Calculated properties

Formula; Space group; Theory; Remark; ΔH_mix relative to La₄O (Pm3̄m) and Y₄O (Pm3̄m) [meV per atom]
La₂Y₂O; P4/mmm; HSE06; doubtful: the cell and its end members may not have kept one structure; -89.57